Calculated properties

Q: What does RPBE give for volume diffusion of lithium in rhodium (remark: the same calculation in r2SCAN missed its lab check)?
A: The migration energy of the Li–vacancy pair on Rh sites is 1.55 eV and the migration barrier of the Li interstitial or interstitialcy is 1.52 eV.